Calculated properties

We ran r²SCAN on the SrLaPt$_{6}$P$_{2}$(112) surface (P2/m) (remark: on (112), C next to Pt, O to La and Pt) and found that its r2SCAN activation energy for dissociation of adsorbed CO$_{2}$ is 1.13 eV, its r2SCAN E$_{act}$ for surface dissociation of CO$_{2}$ (gas-phase initial state) is 0.47 eV and its CO$_{2}$ dissociation TS energy (r2SCAN) is 0.47 eV. We ran r²SCAN on the (110) surface of LiPt2Al (Fm-3m) (remark: on (110), C next to Pt, O to Al, Li and Pt) and found that its r2SCAN activation energy for dissociation of adsorbed CO$_{2}$ is 0.67 eV, its CO$_{2}$ dissociation TS energy (r2SCAN) is -0.11 eV and its r²SCAN co-adsorption energy of adjacent CO$_{2}$ fragments is -0.96 eV.